First-principles data

substitutional Fe on an Ga site near the amorphous Al2O3/amorphous InGa3Zn2O8 interface (0.4 Å into the amorphous InGa3Zn2O8 from interface 1, at a site bonded to 4 O) was studied in TASK (remark: one site in one model; the glass itself may hold the carrier; includes a wider rearrangement of the stack; not converged with the cell's size; an unsure charge correction), where its (+3/+2) charge transition level above the VBM of amorphous InGa3Zn2O8 equals 0.15 eV, its (+2/+1) charge transition level above the VBM of amorphous InGa3Zn2O8 equals 0.35 eV and its (+1/0) charge transition level above the VBM of amorphous InGa3Zn2O8 equals 0.42 eV.